With DFT-r2SCAN, we obtain for RaBaPt$_2$ (P$\bar{6}$m2) a magnetic moment per atom of 0.0 μB/atom.
Calculations on Sc(CN$_2$)F (C2/m) with DFT-HSE06 yield a magnetic moment per atom of 0.0 μB/atom.